First-principles data

When the band of the wag of CH2 bonded to C and N (mixed with the umbrella of CH3 bonded to C; 3 modes per cell) at the reacting site after the step N-H* + Hf(NEtMe)4 → N-Hf(NEtMe)3* + HNEtMe on low-cristobalite SiO2(101) (NH2 coverage: 4.9 nm⁻²) (1.6 nm² cell) is calculated with rev-vdW-DF2 (remark: not checked against measurements; one of several forms of this termination; the product may have lower forms), the infrared intensity (per cell, field normal to the surface) is 3.1 km/mol.
When the band of the antisymmetric C-H stretch of CH3 bonded to N (6 modes per cell) at the reacting site after the step Si-H* + Hf(NEtMe)4 → Si-Hf(NEtMe)3* + HNEtMe on Si(111) with each topmost Si atom capped by a single H (1.2 nm² cell) is calculated with DFT (PBEsol) (remark: not checked against measurements; the product may have lower forms; rough, from few k-points), the infrared intensity (per cell, summed over both in-plane directions) is 190 km/mol.